First-principles data

Q: What does DFT (LDA) give for Fe5Ni2Pd2Pt [P4mm, tetragonal]?
A: The density of states within about 0.2 eV of the Fermi level is 0.807 states/eV per atom, the spin polarisation near the Fermi level is -59.34 % and the largest spin moment on one atom is 2.869 μB.

Task: estimate the DFT-PBEsol result for La2NiO6Si [P4/mmm, tetragonal] (remark: not the ground state).
Answer: energy of formation -2.73 eV/atom